Simulation summary

Compound & Symmetry & Case & Theory & Remark & ΔE$_{sub}$ [eV] \\
\hline
Al$_{3}$As$_{4}$Ga & R3m & Cd-on-Al substitution ($\mathrm{Cd_{Al}}$) (site 3 of 3), site fraction 1/12 & GGA-PBEsol & doubtful: it includes the strain energy of another functional's geometry & 1.46 \\